Compound & Case & Method & Remark & Stable charge with the Fermi level at the VBM of amorphous La2O3 [e] & Stable charge with the Fermi level at the CBM of amorphous La2O3 [e] \\
\hline
vacant O site near the boundary between non-crystalline La2O3 and non-crystalline SiO2 & 0.1 Å from interface 2 in a-SiO2, coordinated by 2 La and 1 Si & r²SCAN & one site in one model; shallow levels aren't counted; a nearby site is lower; a lower state of another sort isn't counted; includes a wider rearrangement of the stack & 2 & 0.00 \\